We ran r2SCAN on a (110) slab of CoV in Fd-3m and found that its surface energy per unit area is 2.52 J/m².

When a (110) slab of IrBa3O6 in C2/m is calculated with r2SCAN (remark: perhaps lowered by a distortion), the surface energy per unit area is 0.80 J/m².

We ran r2SCAN+rVV10 on a (213) slab of HgAg2GeTe4 in I-4 (remark: may be polar) and found that its surface energy per unit area is 0.43 J/m².

We ran r2SCAN+rVV10 on the (112) surface of Hg2In5Te2 in Cmce and found that its surface energy per unit area is 0.45 J/m².

We ran r2SCAN+rVV10 on the (11-20) surface of Mg4TeSe3 in R3m and found that its surface energy per unit area is 0.55 J/m².

When a (213) slab of SnMgCu2Te4 in I-4 is calculated with r2SCAN+rVV10 (remark: may be polar), the surface energy per unit area is 0.53 J/m².

When a (02-21) slab of Fe6LiGe4 in R-3m is calculated with r2SCAN, the surface energy per unit area is 1.36 J/m².

When a (100) slab of Cr4FeMgO8 in F-43m is calculated with r2SCAN, the surface energy per unit area is 1.50 J/m².